First-principles data

Si dangling bond (backed by three C) with the Si replaced by N, near the interface of SiO2 on 4H-SiC(11-20), Δz = 0.8 Å into 4H-SiC from interface 2 by HISS (remark: one site in one model; the same calculation in HSE06 missed its lab check) => defect level (+1/0) above E_V of 4H-SiC 1.22 eV